Relaxed structures from a DFT study of As on Ga's site in free-standing monolayer GaSe

They can include metastable forms and reference structures, such as a clean host or a free molecule. Learned potentials proposed many of the starting structures, and made any amorphous part.

A slab (AsGa71Se72), relaxed in rev-vdW-DF2:
144
Lattice="22.7553 0 0 -11.3777 19.7067 0 0 0 21" pbc="T T F"
Se 18.933 2.163 8.034
Se 11.34 15.315 8.034
Se 0.014 2.225 8.074
Se 3.809 2.199 8.102
Se 7.593 2.19 8.086
Se 11.379 2.19 8.069
Se 15.162 2.184 8.064
Se -1.894 5.491 8.051
Se 1.907 5.488 8.053
Se 5.694 5.481 8.086
Se 9.485 5.476 8.074
Se 13.276 5.475 8.067
Se 17.067 5.473 8.068
Se -3.797 8.758 8.071
Se -0.003 8.756 8.077
Se 3.793 8.758 8.077
Se 7.586 8.759 8.068
Se 11.379 8.76 8.068
Se 15.171 8.759 8.069
Se -5.691 12.04 8.071
Se -1.901 12.04 8.066
Se 1.887 12.038 8.071
Se 5.676 12.035 8.062
Se 9.472 12.039 8.064
Se 13.273 12.044 8.068
Se -7.57 15.321 8.051
Se -3.797 15.326 8.078
Se -0.009 15.322 8.071
Se 3.78 15.32 8.075
Se 7.559 15.311 8.067
Se 9.366 18.545 8.059
Se -9.443 18.606 8.074
Se -5.672 18.614 8.053
Se -1.897 18.612 8.078
Se 1.883 18.605 8.062
Se 5.661 18.598 8.067
Ga 11.259 19.638 9.033
Ga 11.381 0.001 9.25
Ga 13.276 3.285 9.247
Ga 17.06 3.278 9.238
Ga 20.811 3.287 9.184
Ga -3.793 6.568 9.246
Ga 0.012 6.562 9.247
Ga 11.383 6.572 9.249
Ga 15.171 6.569 9.247
Ga -1.902 9.854 9.249
Ga 5.691 9.856 9.25
Ga 9.482 9.855 9.247
Ga 13.274 9.854 9.247
Ga -7.586 13.138 9.246
Ga -3.795 13.132 9.249
Ga 7.568 13.126 9.249
Ga 11.368 13.136 9.239
Ga -5.689 16.436 9.247
Ga 13.252 16.379 9.184
Ga 3.774 19.698 9.249
Ga 3.843 0.018 9.284
Ga 18.886 0.007 9.311
Ga 1.937 3.319 9.284
Ga 5.713 3.298 9.271
Ga 9.494 3.289 9.256
Ga 3.791 6.575 9.259
Ga 7.595 6.578 9.256
Ga 1.894 9.853 9.253
Ga 17.063 9.852 9.253
Ga -0.007 13.134 9.25
Ga 3.785 13.132 9.251
Ga -1.897 16.421 9.253
Ga 1.887 16.419 9.252
Ga 5.674 16.414 9.266
Ga 9.449 16.352 9.312
Ga -3.788 19.703 9.259
As 1.057 0.61 11.075
Ga 20.791 3.271 11.629
Ga 13.228 16.37 11.629
Ga 11.395 0.001 11.706
Ga 5.725 3.305 11.727
Ga 9.503 3.291 11.713
Ga 13.284 3.284 11.704
Ga 17.073 3.265 11.699
Ga 1.971 3.424 11.747
Ga 0.008 6.572 11.71
Ga 3.808 6.599 11.722
Ga 7.602 6.584 11.713
Ga 11.388 6.575 11.708
Ga 15.176 6.568 11.705
Ga 18.967 6.556 11.706
Ga -1.904 9.856 11.706
Ga 1.894 9.856 11.71
Ga 5.698 9.868 11.706
Ga 9.486 9.863 11.704
Ga 13.276 9.859 11.705
Ga 17.063 9.851 11.711
Ga -3.795 13.13 11.706
Ga -0.007 13.134 11.709
Ga 3.787 13.134 11.71
Ga 7.572 13.149 11.706
Ga 15.161 13.148 11.707
Ga 11.364 13.154 11.699
Ga -5.682 16.428 11.71
Ga -1.895 16.419 11.711
Ga 1.89 16.419 11.71
Ga 5.685 16.42 11.727
Ga -7.426 19.702 11.747
Ga -3.759 19.705 11.723
Ga 3.796 19.689 11.706
Ga 9.45 16.512 11.768
Ga 7.647 19.635 11.768
Se 0.02 2.123 12.7
Se -9.529 18.662 12.7
Se 9.528 18.639 12.841
Se 3.826 2.209 12.903
Se 7.612 2.193 12.898
Se 11.392 2.19 12.889
Se 15.174 2.183 12.877
Se 18.966 2.178 12.879
Se -1.877 5.432 12.867
Se 5.705 5.496 12.898
Se 9.494 5.482 12.891
Se 13.282 5.474 12.885
Se 17.071 5.463 12.876
Se -3.792 8.748 12.886
Se -0.011 8.76 12.883
Se 3.803 8.782 12.892
Se 7.593 8.771 12.889
Se 11.382 8.765 12.885
Se 15.169 8.758 12.887
Se -5.698 12.049 12.886
Se -1.904 12.039 12.891
Se 1.887 12.04 12.889
Se 5.683 12.043 12.89
Se 9.477 12.05 12.877
Se 13.266 12.053 12.877
Se -3.797 15.317 12.883
Se -0.007 15.321 12.89
Se 3.777 15.318 12.888
Se 7.568 15.309 12.895
Se 11.369 15.336 12.879
Se -7.612 15.366 12.868
Se -1.871 18.609 12.892
Se 1.894 18.607 12.89
Se 5.664 18.606 12.895
Se 1.914 5.567 12.965
Se -5.6 18.58 12.966

A slab (AsGa71Se72, charge -1, net moment 1 μB), relaxed in rev-vdW-DF2:
144
Lattice="22.7553 0 0 -11.3777 19.7067 0 0 0 21" pbc="T T F"
Se -9.351 18.545 7.656
Se 0.015 2.246 7.806
Se 3.802 2.227 7.817
Se 7.611 2.199 7.848
Se -5.624 18.6 7.81
Se 11.405 2.191 7.895
Se 15.197 2.185 7.936
Se -1.896 5.446 7.928
Se 17.079 5.449 7.934
Se 1.904 5.499 7.873
Se 5.703 5.499 7.855
Se 9.498 5.487 7.881
Se 13.289 5.474 7.911
Se -3.789 8.741 7.91
Se -0.001 8.758 7.896
Se 3.799 8.779 7.881
Se 7.596 8.782 7.896
Se 11.382 8.771 7.906
Se 15.172 8.755 7.914
Se -5.687 12.028 7.896
Se -1.891 12.035 7.895
Se 1.906 12.051 7.909
Se 5.697 12.068 7.915
Se 9.484 12.068 7.925
Se 13.259 12.059 7.917
Se -7.577 15.3 7.86
Se -3.773 15.313 7.868
Se 0.021 15.326 7.902
Se 3.82 15.344 7.95
Se -1.859 18.609 7.868
Se 1.929 18.607 7.913
Se 18.979 2.128 8.044
Se 7.62 15.376 8.044
Se 11.312 15.373 7.999
Se 9.507 18.642 7.983
Se 5.759 18.627 8.069
Ga 0.231 0.014 8.914
Ga -7.554 19.704 8.913
Ga 7.612 0.003 9.022
Ga 1.891 3.294 9.042
Ga 5.701 3.296 9.011
Ga 9.496 3.29 9.049
Ga 3.8 6.582 9.048
Ga -5.683 16.418 9.016
Ga -9.468 16.457 9.02
Ga 15.18 0.004 9.139
Ga -1.852 3.253 9.139
Ga 13.296 3.281 9.092
Ga -3.781 6.552 9.105
Ga 0.004 6.562 9.077
Ga 7.593 6.582 9.053
Ga 11.389 6.576 9.076
Ga 15.185 6.562 9.096
Ga -5.68 9.844 9.085
Ga -1.894 9.846 9.079
Ga 1.898 9.853 9.071
Ga 5.69 9.871 9.073
Ga 9.487 9.876 9.087
Ga 13.276 9.865 9.087
Ga -7.581 13.137 9.074
Ga -3.789 13.132 9.063
Ga 0.003 13.136 9.078
Ga 3.8 13.147 9.105
Ga 7.589 13.151 9.131
Ga 11.37 13.163 9.122
Ga -1.886 16.422 9.054
Ga 1.91 16.425 9.104
Ga 0.024 19.703 9.069
Ga 17.081 3.27 9.151
Ga 5.696 16.422 9.202
Ga 9.493 16.532 9.299
Ga 7.679 19.678 9.321
As 11.237 19.261 11.297
Ga 3.806 0.037 11.368
Ga 7.575 0.006 11.479
Ga 1.826 3.244 11.505
Ga 5.687 3.295 11.467
Ga 9.481 3.288 11.506
Ga 0.002 6.552 11.536
Ga 3.781 6.562 11.504
Ga 7.585 6.574 11.51
Ga 11.382 6.574 11.533
Ga -1.899 9.846 11.537
Ga 1.889 9.842 11.529
Ga 5.672 9.845 11.53
Ga -5.685 9.852 11.542
Ga 9.484 9.87 11.545
Ga 13.274 9.866 11.546
Ga -7.589 13.145 11.532
Ga -3.8 13.138 11.521
Ga -0.012 13.132 11.535
Ga -9.487 16.438 11.476
Ga -5.698 16.426 11.474
Ga -1.908 16.424 11.511
Ga -0.022 19.702 11.526
Ga -1.827 3.231 11.603
Ga 13.282 3.283 11.55
Ga 17.08 3.263 11.605
Ga -3.781 6.554 11.562
Ga 15.181 6.565 11.554
Ga 3.78 13.13 11.565
Ga 7.552 13.121 11.583
Ga 11.362 13.17 11.578
Ga 1.88 16.418 11.563
Ga 3.741 19.698 11.588
Ga 5.67 16.404 11.657
Ga 9.435 16.58 11.785
Ga 7.639 19.604 11.816
Se -9.477 18.682 12.547
Se 3.8 2.18 12.611
Se -5.723 18.628 12.621
Se 0.037 2.168 12.741
Se 7.574 2.193 12.66
Se 11.362 2.191 12.7
Se -1.884 5.47 12.726
Se 1.91 5.456 12.678
Se 5.69 5.468 12.671
Se 9.477 5.474 12.692
Se 13.268 5.479 12.72
Se 17.066 5.482 12.748
Se 3.784 8.739 12.7
Se -3.792 8.76 12.723
Se -0.002 8.751 12.709
Se 7.581 8.754 12.7
Se 11.378 8.759 12.716
Se 15.17 8.764 12.72
Se -5.69 12.049 12.708
Se -1.911 12.041 12.708
Se 1.873 12.026 12.717
Se 5.656 11.999 12.742
Se 9.479 12.038 12.748
Se 13.278 12.053 12.725
Se -7.576 15.348 12.678
Se -3.811 15.339 12.678
Se -0.034 15.321 12.711
Se 11.419 15.362 12.74
Se -1.933 18.615 12.685
Se 1.827 18.606 12.745
Se 15.147 2.193 12.762
Se 18.979 2.208 12.787
Se 7.532 15.238 12.802
Se 3.737 15.299 12.773
Se 5.565 18.607 12.804
Se 9.064 18.398 13.344

A slab (AsGa71Se72, charge -2), relaxed in rev-vdW-DF2:
144
Lattice="22.7553 0 0 -11.3777 19.7067 0 0 0 21" pbc="T T F"
Se -9.328 18.518 7.592
Se -0.023 2.228 7.841
Se 13.271 12.024 7.847
Se -7.552 15.281 7.797
Se -3.762 15.313 7.838
Se -5.636 18.608 7.803
Se 3.737 2.209 7.894
Se 7.579 2.194 7.868
Se 11.399 2.189 7.894
Se 15.218 2.188 7.943
Se 17.091 5.438 7.934
Se 5.669 5.475 7.867
Se 9.482 5.468 7.873
Se 13.29 5.458 7.9
Se -3.774 8.736 7.893
Se -0.001 8.745 7.914
Se 7.574 8.749 7.87
Se 11.378 8.741 7.867
Se 15.183 8.732 7.886
Se 3.783 8.772 7.871
Se -5.674 12.017 7.853
Se -1.882 12.031 7.877
Se 1.903 12.047 7.894
Se 9.471 12.031 7.854
Se 5.686 12.056 7.866
Se 0.025 15.334 7.88
Se 3.818 15.348 7.909
Se 11.319 15.321 7.872
Se -1.861 18.617 7.866
Se 1.943 18.62 7.905
Se 9.506 18.603 7.895
Se 1.885 5.495 7.953
Se 7.605 15.351 7.952
Se 5.773 18.641 8.018
Se 19.039 2.174 8.118
Se -1.876 5.409 8.066
Ga -11.155 19.646 8.845
Ga -9.469 16.418 8.908
Ga 5.648 3.279 9.04
Ga 7.562 6.552 9.045
Ga 9.472 9.846 9.037
Ga 13.277 9.841 9.038
Ga 5.674 9.862 9.045
Ga -3.784 13.129 9.029
Ga 11.369 13.13 9.029
Ga 15.177 13.121 9.012
Ga -5.676 16.422 8.98
Ga -1.884 16.424 9.035
Ga -7.59 19.681 8.96
Ga -3.782 19.702 9.027
Ga 15.21 0.003 9.129
Ga 9.476 3.277 9.05
Ga 13.301 3.27 9.087
Ga 15.195 6.545 9.083
Ga -3.786 6.561 9.128
Ga 3.79 6.589 9.106
Ga 11.379 6.555 9.054
Ga -5.67 9.837 9.053
Ga -1.886 9.843 9.08
Ga 1.896 9.848 9.078
Ga 0.006 13.141 9.057
Ga 3.802 13.148 9.067
Ga 7.585 13.135 9.061
Ga 1.917 16.43 9.078
Ga 5.708 16.431 9.138
Ga 0.03 19.702 9.063
Ga 1.822 3.299 9.183
Ga 17.101 3.272 9.179
Ga 0.014 6.58 9.188
Ga 9.492 16.482 9.172
Ga -1.778 3.215 9.326
Ga 7.712 19.673 9.278
As 0.293 0.408 11.228
Ga -5.689 16.418 11.438
Ga 13.223 16.425 11.362
Ga -7.576 19.653 11.421
Ga 5.609 3.279 11.496
Ga 9.457 3.275 11.508
Ga 13.284 3.273 11.547
Ga 7.547 6.545 11.503
Ga 11.369 6.557 11.511
Ga 15.184 6.555 11.542
Ga 9.468 9.846 11.495
Ga -5.693 9.878 11.51
Ga -1.887 9.858 11.54
Ga 1.893 9.855 11.542
Ga 5.665 9.862 11.502
Ga 13.27 9.851 11.495
Ga -3.796 13.14 11.486
Ga -0.006 13.148 11.514
Ga 3.793 13.145 11.527
Ga 7.564 13.128 11.512
Ga 11.357 13.137 11.484
Ga 15.15 13.157 11.469
Ga -1.905 16.429 11.494
Ga 1.897 16.428 11.537
Ga -3.806 19.705 11.486
Ga -0.001 19.702 11.52
Ga 1.592 2.65 11.562
Ga 17.102 3.269 11.632
Ga -3.803 6.62 11.575
Ga 0.074 6.552 11.645
Ga 3.716 6.58 11.561
Ga 5.696 16.424 11.595
Ga 3.799 19.698 11.583
Ga 9.45 16.551 11.654
Ga -1.745 3.272 11.841
Ga 7.739 19.613 11.759
Se -9.57 18.634 12.48
Se -3.81 15.328 12.649
Se 11.407 15.317 12.636
Se -7.621 15.372 12.593
Se -5.679 18.568 12.643
Se 3.778 2.082 12.658
Se 7.548 2.185 12.66
Se 11.356 2.187 12.693
Se 1.945 5.464 12.709
Se 5.669 5.462 12.684
Se 9.467 5.469 12.678
Se 13.26 5.477 12.703
Se 7.574 8.749 12.663
Se -3.821 8.831 12.725
Se -0.002 8.811 12.742
Se 3.808 8.803 12.711
Se 11.372 8.756 12.672
Se 15.163 8.771 12.683
Se 5.681 12.032 12.696
Se 9.479 12.026 12.674
Se 13.268 12.045 12.655
Se -5.714 12.081 12.664
Se -1.911 12.069 12.686
Se 1.887 12.065 12.693
Se -0.021 15.338 12.688
Se 3.769 15.317 12.727
Se 7.573 15.259 12.716
Se -1.913 18.614 12.674
Se 1.866 18.609 12.724
Se 15.15 2.189 12.762
Se 18.969 2.178 12.818
Se 17.056 5.498 12.761
Se -1.943 5.597 12.766
Se 5.648 18.603 12.768
Se 9.323 18.436 13.112
Se -0.006 2.761 13.408
